Formula	Space group	System	Method	Remark	Result
monoclinic HfO₂	P2₁/c, no. 14	complex formed by F at the O position and In at the Hf position, charge -1, spin 1/2, on the O site with 3 Hf at a mean 2.08 Å, about C1 symmetry, nucleus: O with 3 Hf at 2.11 to 2.20 Å and 1 In at 2.29 Å, 2.29 Å from the atom with the most spin	r2SCAN on HSE06 geometries	this charge is never the stable one; in a test radical the isotropic part was over 25% off the all-electron value	isotropic ¹⁷O hyperfine coupling a -40.3 MHz; axial ¹⁷O hyperfine coupling b (A∥ = a + 2b) -2.64 MHz
monoclinic ZrO₂	P2₁/c, no. 14	W at the Zr position, charge -1, spin 3/2, about C1 symmetry, nucleus: O with 3 Zr at 2.09 to 2.16 Å, 2.76 Å from the atom with the most spin	hybrid DFT (HSE06)	-	isotropic ¹⁷O hyperfine coupling a -13.5 MHz; axial ¹⁷O hyperfine coupling b (A∥ = a + 2b) -1.61 MHz; quadrupole coupling eQVzz/h of ¹⁷O 1.60 MHz; field-gradient asymmetry η 0.41; net spin on the atom (in its Voronoi cell) 0.056 electrons; net s spin on the atom (in its PAW sphere) 0.004 electrons
θ-Al2O3	C2/m	Hf on Al's site next to a vacancy of Al, charge +1, spin 3/2, on the Al site with 4 O at a mean 1.77 Å and the Al site with 4 O at a mean 1.77 Å, about Cs symmetry, nucleus: O with 2 Al at 1.80 to 1.89 Å, with the most spin, mean of 2 alike	r2SCAN on HSE06 geometries	the ground state is unsure; in a test radical the isotropic part was over 25% off the all-electron value	isotropic ¹⁷O hyperfine coupling a -33.2 MHz; axial ¹⁷O hyperfine coupling b (A∥ = a + 2b) -40.1 MHz
monoclinic Ga₂O₃	-	complex formed by Li at the Ga position and Si at the Ga position, charge +1, spin 1, on the Ga site with 4 O at a mean 1.84 Å and the Ga site with 4 O at a mean 1.84 Å, about C1 symmetry, nucleus: O with 1 Li at 1.97 Å and 2 Ga at 2.00 to 2.03 Å, with the most spin	r2SCAN on HSE06 geometries	in a test radical the isotropic part was over 25% off the all-electron value	isotropic ¹⁷O hyperfine coupling a -50.9 MHz; axial ¹⁷O hyperfine coupling b (A∥ = a + 2b) -63.9 MHz
ZrHfO₄	Pc, no. 7	complex formed by C at the O position and W at the Hf position, polar orthorhombic phase, Hf and Zr in alternate (001) planes, charge -1, spin 1/2, on the O site with 1 Hf and 2 Zr at a mean 2.11 Å, about C1 symmetry, nucleus: O with 1 W at 2.02 Å, 1 Zr at 2.15 Å and 1 Hf at 2.16 Å, 2.02 Å from the atom with the most spin	r2SCAN on HSE06 geometries	in a test radical the isotropic part was over 25% off the all-electron value	isotropic ¹⁷O hyperfine coupling a -4.54 MHz; axial ¹⁷O hyperfine coupling b (A∥ = a + 2b) -4.72 MHz
rutile SnO₂	-	Cd at the Sn position, charge 0, spin 1, about D2h symmetry, nucleus: O with 2 Sn at 2.04 to 2.05 Å and 1 Cd at 2.15 Å, with the most spin, mean of 4 alike	r2SCAN on HSE06 geometries	in a test radical the isotropic part was over 25% off the all-electron value	isotropic ¹⁷O hyperfine coupling a -24.8 MHz; axial ¹⁷O hyperfine coupling b (A∥ = a + 2b) -20.2 MHz
α-quartz SiO₂	-	complex formed by Hf at the Si position and an O interstitial, charge +2, spin 1, about C1 symmetry, nucleus: O with 2 Si at 1.62 Å, 2.78 Å from the atom with the most spin	r2SCAN on HSE06 geometries	in a test radical the isotropic part was over 25% off the all-electron value	isotropic ¹⁷O hyperfine coupling a -4.65 MHz; axial ¹⁷O hyperfine coupling b (A∥ = a + 2b) -2.05 MHz
wurtzite AlN	-	complex formed by Hf at the Al position and O at the N position, charge -1, spin 1/2, about Cs symmetry, nucleus: O with 3 Al at 1.78 to 1.94 Å and 1 Hf at 2.08 Å, part of the defect, 2.08 Å from the atom with the most spin	PBEsol on HSE06 geometries	-	isotropic ¹⁷O hyperfine coupling a 3.33 MHz; axial ¹⁷O hyperfine coupling b (A∥ = a + 2b) -2.88 MHz; quadrupole coupling eQVzz/h of ¹⁷O 2.44 MHz; net spin on the atom (in its Voronoi cell) 0.022 electrons